AgCu2Sn (space group Cmcm)
functional: BLYP
remark: doubtful: it includes the strain energy of another functional's geometry
formation enthalpy: 0.28 eV atom⁻¹

trigonal InAl2As3 (space group P3m1)
functional: PBE
remark: doubtful: it includes the strain energy of another functional's geometry
formation enthalpy: -0.37 eV atom⁻¹